Calculated properties

Formula, Space group, System, Functional, Remark, Result, experiment
WAgCu(100) surface, "I4mm, #107", t_film = 10.9 Å, DFT (PBEsol), -, workfunction 4.53 eV, -
Rb2NaMnO4, P21/m, "S substituting for O (site 1 of 3), 1 in 16", DFT-LDA, doubtful: it includes the strain energy of another functional's geometry, substitution energy E_sub 2.33 eV, -
U₂OsAl₃, "P6₃/mmc, #194", -, DFT (PBEsol), -, density of states within about 0.4 eV of the Fermi energy 1.647 states/eV per atom; spin polarization P close to the Fermi level 40.83 %; largest atomic spin magnetic moment 1.844 Bohr magnetons, -
Zr₂InN(001) surface, "Cmcm, #63", t_film = 6.9 Å, r²SCAN+SOC, -, workfunction 3.48 eV, -
Ti2TaSi5Ge, P1, -, PET-OMAD-S (machine-learned potential), -, heat of formation -0.60 eV per atom, -
KGeTe₃, "P1̄, #2", "Sr_{K}, substituted fraction x = 1/6", TM, doubtful: it includes the strain energy of another functional's geometry, substitution energy E_sub -0.79 eV, -
TaNb₄VN₆, "R3, #146", "Ti_{V}, substituted fraction x = 1/4", MACE-MPA-0 (machine-learned potential), -, substitution energy E_sub -2.14 eV, -
Mg2Pt4Pd2B, -, "(101) film, about 9 Å thick ({111} on the underlying cubic axes), with Hg for the outermost Mg", DFT (PBEsol), -, average nearest-neighbor distance 2.233 Å; height difference Δz between the highest and lowest atoms 7.540 Å; distance from a substituted site to the nearest host atom in the film 2.826 Å, -
Ta₃W₃Mo₂, "Immm, #71", -, EAM (force field), -, G_Hill 109.4 GPa; VRH-averaged elastic modulus E 286.5 GPa; isotropic Poisson ratio (VRH) 0.310; longitudinal wave velocity of the polycrystalline aggregate 4.951 km s⁻¹; aggregate shear-wave velocity V_S 2.600 km s⁻¹; elastic Debye temperature θ_D 340.0 K, -
Be₆NiZn(112̄0) surface, "R3̄m, #166", t_film = 7.3 Å, SG4, doubtful: it includes the strain energy of another functional's geometry, E_surf 1.94 J/m², -
Zr₂MoSi₆, "C222, #21", -, r2SCAN meta-GGA, -, cell volume per atom 15.4 Å3/atom, -
GaAl3N2P2, Cm, "(010) surface, 8.6 Å film", MS-PBEl, -, E_vac − E_CBM 3.53 eV, -
Mo₂RhPt, "Pmm2, #25", "neutral V_{Mo} (site 2 of 2), 32 atoms/cell", r2SCAN meta-GGA, -, average outward displacement of the defect's nearest neighbors -0.025 Å; maximum change in position of a host atom 0.081 Å, -
Fr2NiF4, I4/mmm, -, HSE06 hybrid DFT, doubtful, effective mass of electrons 4.62 m_e, -
Ra₂SrPo₃(101̄0) surface, "P3̄m1, #164", t_film = 17.4 Å, HISS, -, ionization potential (IP) 4.78 eV, -
BaPd2Sb2, P4/nmm, "Pb substituting for Sb (4-fold site), 1 in 12", optB88-vdW, -, density of states within about 0.4 eV of the Fermi energy 0.524 states/eV per atom, -
CdHg₂ZnS₄, "I4̄2m, #121", -, HSE06 hybrid DFT, -, calculated largest energy gap near the Fermi level 1.373 eV; calculated energy gap between occupied and unoccupied states 1.373 eV, -
Pd₁₂Ag₃Ge, "P4/mmm, #123", "neutral Ge_{Pd} (site 2 of 5), 32-atom supercell, referenced to the pure elements", SOGGA11, doubtful: it includes the strain energy of another functional's geometry, defect formation energy -0.78 eV, -
HfWTi₂O₈, "C2, #5", -, r²SCAN+D3(BJ), -, density of states within about 0.4 eV of the Fermi energy 0.355 states/eV per atom; spin polarization P close to the Fermi level 81.24 %; largest atomic spin magnetic moment 0.596 Bohr magnetons, -
karrooite (MgTi2O5), Cmcm, "Te substituting for Mg, 1 in 6", DFT-LDA, "doubtful: the moment doesn't fit the electron count, so bands are partly filled on this k-mesh", calculated largest energy gap near the Fermi level 2.179 eV; calculated energy gap between occupied and unoccupied states 0.000 eV, undoped MgTi2O5 (Cmcm): band gap = 3.6 eV (298 K)
Al₆P₅Sb(100) surface, "C2, #5", t_film = 17.7 Å, HSE06 hybrid DFT, -, E_vac − E_CBM 4.30 eV, -
Ba₂Ir₂BGe₂, "C2/m, #12", "neutral B_{Ir}, 28 atoms/cell", r2SCAN meta-GGA, -, density of states within about 0.4 eV of the Fermi energy 0.304 states/eV per atom, -
Ti₂GaN, "P6₃/mmc, #194", "Hf_{Ti}, substituted fraction x = 1/16", DFT-LDA, -, density of states within about 0.4 eV of the Fermi energy 0.441 states/eV per atom, -
Ti₆IrGe₂, "P6̄2m, #189", "neutral V_{Ti} (14-fold site), 27 atoms/cell", r2SCAN meta-GGA, -, maximum change in position of a host atom 0.233 Å, -
NiTi(100) surface, "P2₁/m, #11", t_film = 11.3 Å, DFT-LDA, -, density of states within about 0.2 eV of the Fermi energy 0.980 states/eV per atom, -
chalcopyrite CuGaSe2, I-42d, "Na substituting for Cu, 1 in 8", HSE06 hybrid DFT, -, calculated largest energy gap near the Fermi level 1.413 eV; calculated energy gap between occupied and unoccupied states 1.413 eV, "undoped CuGaSe2 (chalcopyrite, I-42d): band gap = 1.7 eV (direct)"
BaSrS₂O₈, "P3̄m1, #164", "N_{O} (1-fold site), substituted fraction x = 1/24", r²SCAN+D4, -, substitution energy E_sub 5.38 eV, -
In₄Al₂N₅As, "Cm, #8", "neutral V_{N} (next to 4 In), 36-atom supercell, referenced to the pure elements", DFT-LDA, doubtful: it includes the strain energy of another functional's geometry, defect formation energy 2.15 eV, -
stannite-type Cu₂CdSnSe₄, -, "Sc_{Cu}, substituted fraction x = 1/10", r²SCAN+D3(BJ)-ATM, doubtful: it includes the strain energy of another functional's geometry, substitution energy E_sub -1.57 eV, -
Pd₃In₂S₂, "R3̄m, #166", -, AM05, -, density of states within about 0.4 eV of the Fermi energy 0.441 states/eV per atom, -
NiV₂O₆(010) surface, "Amm2, #38", t_film = 10.7 Å, HSEsol, -, largest atomic spin magnetic moment 1.715 Bohr magnetons, -
Y₂Ir₄GaGe₃, "P4̄m2, #115", "neutral V_{Ir} (site 3 of 3), 30-atom supercell, referenced to the pure elements", DFT (PBEsol), -, defect formation energy 1.00 eV, -